amorphous InGaZnO4 (cooled at 270 K/ps), O atom (bonded to 3 In at 2.12 to 2.18 Å), defect-free, quenched sample 1
functional: LAK on r2SCAN geometries
remark: such values missed their lab check; a learned potential made the glass
quadrupole coupling C_Q of ¹⁷O: 3.82 MHz